At the PBEsol level, Hf2TaC2N (space group P-3m1) shows a unit-cell parameter a of 3.198 Å, a lattice parameter c of 7.787 Å, a density of 13.87 g/cc and a mean NN distance of 2.248 Å.

According to PBEsol, NbTi3Si3Ge (space group Pm) has a unit-cell parameter a of 4.407 Å, a b lattice parameter of 3.580 Å, a lattice parameter c of 7.533 Å, a density of 5.498 g/cc, a mean NN distance of 2.577 Å and a cell angle beta (conventional cell) of 91.79 deg.

According to PBEsol, ordered Cd0.5Hg0.5Se0.75Te0.25 (space group Pm) has a unit-cell parameter a of 7.182 Å, a b lattice parameter of 4.396 Å, a lattice parameter c of 7.607 Å, a density of 6.848 g/cc, a mean NN distance of 2.670 Å and a cell angle beta (conventional cell) of 90.00 deg.

At the PBEsol level, ordered InTe0.5S0.5 (space group R-3m) shows a unit-cell parameter a of 4.162 Å, a lattice parameter c of 20.12 Å, a density of 6.424 g/cc and a mean NN distance of 2.883 Å.

At the r²SCAN level, Pb2ZrSnSe6 (space group Cm) shows a unit-cell parameter a of 13.16 Å, a b lattice parameter of 8.639 Å, a lattice parameter c of 6.037 Å, a density of 5.375 g/cc, a mean NN distance of 2.595 Å and a cell angle beta (conventional cell) of 98.77 deg.

According to r2SCAN+D3(BJ), Hf2TiS3Se3 (space group Cm) (-0.75% biaxial strain in the (001) plane) has a unit-cell parameter a of 18.67 Å, a b lattice parameter of 3.593 Å, a lattice parameter c of 6.013 Å, a density of 6.077 g/cc, a mean NN distance of 2.517 Å and a distance from hafnium to the closest atom in its first coordination shell of 2.515 Å.

According to PBE, MgCu3S4 (space group P4mm) has a unit-cell parameter a of 6.377 Å, a lattice parameter c of 3.753 Å, a density of 3.734 g/cc, a mean NN distance of 2.348 Å, a distance from sulfur to the closest atom in its first coordination shell of 2.292 Å and a d_max from S to its first coordination shell of 2.311 Å.

When unstrained CdS (phase not stated) is measured, the density is 4.82 g/cm³ (single crystal, hexagonal, class 6mm). At the PBEsol level, CdS (space group P63/mmc) (-1% uniaxial strain along [11-20]) shows a unit-cell parameter a of 3.820 Å, a lattice parameter c of 6.388 Å, a density of 5.991 g/cc, a mean NN distance of 2.710 Å, a distance from sulfur to the closest atom in its first coordination shell of 2.710 Å and a d_max from S to its first coordination shell of 2.728 Å.